| Formula | System | Functional | Remark | Result |
|---|---|---|---|---|
| α-cristobalite SiO2(101) with 4.9 single silanols per nm² | band of the Hf-N stretch of N bonded to two C and Hf (mixed with the skeletal bend at N bonded to two C and Hf; symmetric N-C stretch of CH3 bonded to N; one mode per cell) at the reacting site before the step O-Hf(C5H5)(NMe2)(OH)* + H2O → O-Hf(C5H5)(OH)2* + HNMe2 (earlier: HfCp(NMe2)3 binds at O-H and loses NMe2 as HNMe2, then H2O replaces the grafted group's NMe2 with OH, releasing HNMe2), 1.6 nm² cell | PBEsol | not checked against measurements; rough, from few k-points | in-plane infrared intensity Ix + Iy per cell 61 km/mol |
| β-Si3N4(0001) with 6.0 OH and 6.0 NH per nm² | band of the rock of CH3 bonded to Si (the highest in wavenumber of 3 such; 3 modes per cell) at the reacting site after the step O-H* + SiMe3(NMe2) → O-SiMe3* + HNMe2, 1.5 nm² cell | r2SCAN+rVV10 | not checked against measurements; the product may have lower forms | infrared intensity I⊥ (per cell, field perpendicular to the surface plane) 59 km/mol |
| silicon (100)-(2×1) surface with one NH₂ group and one hydrogen atom per dimer and the groups lined up on one side of the row | band of the symmetric N-H stretch of NH2 bonded to Si (2 modes per cell) at the reacting site before the step N-H* + Hf(NEtMe)4 → N-Hf(NEtMe)3* + HNEtMe, 1.2 nm² cell | PBEsol | not checked against measurements | infrared intensity I⊥ (per cell, field perpendicular to the surface plane) 7.4 km/mol |
| a-InGaZnO₄ (6.9 OH/nm²) | band of the rock of CH3 bonded to C (the 2nd highest in wavenumber of 3 such; one mode per cell) at the reacting site after the step O-AlMe(OiPr)* + H2O → O-Al(OH)(OiPr)* + CH4 (earlier: AlMe2(OiPr) monomer binds at O-H and loses Me as CH4), 1.2 nm² cell | r2SCAN+rVV10 | not checked against measurements; one small patch, and a learned potential made the glass; the product may have lower forms | infrared intensity I⊥ (per cell, field perpendicular to the surface plane) 22 km/mol |
| clean Ru(0001) | band of the in-plane vibration of H bonded to three Ru (the higher in wavenumber of 2 such; one mode per cell) at the reacting site after the step NMe2* → MeN=CH2* + H* (earlier: NMe2 is adsorbed alone), 1.0 nm² cell | rev-vdW-DF2 | not checked against measurements; the product may have lower forms | infrared intensity I⊥ (per cell, field perpendicular to the surface plane) 0.5 km/mol |
| hydroxylated monoclinic HfO₂(-111) with terminal and bridging OH densities of 2.3 and 2.3 nm⁻² respectively | band of the bend of OH bonded to two Hf (the lower in wavenumber of 2 such; 2 modes per cell) at the reacting site before the step O-H* + SiH3(NSi2H6) → O-SiH3* + disilazane, 1.3 nm² cell | PBEsol | not checked against measurements | infrared intensity I⊥ (per cell, field perpendicular to the surface plane) 43 km/mol |
| hydroxylated α-Al₂O₃(0001) with a bridging OH density of 15.3 nm⁻² | band of the skeletal bend at C bonded to O and Ru (mixed with the skeletal bend at C bonded to three C and Ru; skeletal bend at Ru bonded to six C and O; the 3rd highest in wavenumber of 3 such; one mode per cell) at the reacting site after the step Ru(dmbd)(CO)3 → Ru(dmbd)(CO)2* + CO (dmbd = 2,3-dimethylbutadiene), 1.4 nm² cell | r2SCAN+rVV10 | not checked against measurements; the product may have lower forms; less sure, as it couples to atoms that were held | infrared intensity I⊥ (per cell, field perpendicular to the surface plane) 0.0 km/mol |
| bare buckled-dimer Ge(100)-p(2×2) surface | band of the symmetric C-H stretch of CH3 bonded to N (the lower in wavenumber of 2 such; one mode per cell) at the reacting site after the step Hf(NEtMe)4 → Hf(NEtMe)3* + NEtMe*, 1.3 nm² cell | PBEsol | not checked against measurements; another conformer than in r2SCAN+rVV10; the product may have lower forms; rough, from few k-points | in-plane infrared intensity Ix + Iy per cell 86 km/mol |